Calculated properties

BiMnS₂Cl(1 0 1) surface (space group Pnma, No. 62), Cl termination above S, from the bulk band edges
functional: HSE06
ionisation energy: 6.52 eV